Formula; Symmetry; System; Method; Remark; Result
ZrSiO4; I41/amd, tetragonal; vacant silicon site, total spin moment of 1 μB in the -1 charge state and 0 μB in the -2 charge state, with a metastable structure in the -1 charge state; HSE06; "one charge is never the lowest (negative U); such energies were too low in their lab check"; "Eem for electron capture at q = -1 (vertical, if radiative) 1.74 eV; vertical defect-to-conduction-band transition energy, initial charge -2 5.27 eV; vertical photoluminescence energy for hole capture at charge -2 1.19 eV; vertical absorption energy for exciting a valence band electron to the defect at charge -1 4.72 eV"
4H-SiC; -; boron at the carbon position next to a vacant carbon site, both on k sites of C, spin moment 1 μB in charge state 0 and 0 μB in charge state -1; HSE06; such energies were too low in their lab check; "Eem for electron capture at q = 0 (vertical, if radiative) 0.47 eV; vertical defect-to-conduction-band transition energy, initial charge -1 1.84 eV; vertical photoluminescence energy for hole capture at charge -1 1.30 eV; vertical absorption energy for exciting a valence band electron to the defect at charge 0 2.67 eV"
rutile TiO2; P42/mnm, tetragonal; iron at the titanium position, M_tot = 3 μ_B at q = +1, M_tot = 4 μ_B at q = 0; HISS; "one charge is never the lowest (negative U); the spin is unsure; depends on the cell's size; such values missed their lab check"; Eem for electron capture at q = +1 (vertical, if radiative) 2.33 eV
wurtzite GaN; P63mc, hexagonal; zinc at the gallium position next to a vacant gallium site, total spin moment of 2 μB in the 0 charge state and 3 μB in the -1 charge state, with a metastable structure in the 0 charge state; DD-r2SCAN; "the same atoms are lower as another defect; may be a broken-symmetry spin state; the spin is unsure; such values missed their lab check"; "Eem for electron capture at q = 0 (vertical, if radiative) 1.83 eV; vertical defect-to-conduction-band transition energy, initial charge -1 2.90 eV; vertical photoluminescence energy for hole capture at charge -1 0.79 eV; vertical absorption energy for exciting a valence band electron to the defect at charge 0 1.86 eV"